Computed values

Formula; Symmetry; Method; Remark; Result
Mg2PtGa2; C2/m; DFT (r2SCAN); -; resistivity–mean free path product along the worst axis 20.7 ×10⁻¹⁶ Ω m²
Rb2Nd2US6; C2/m; hybrid DFT (HSE06); 4f levels left out; calculated band-gap energy 2.7 eV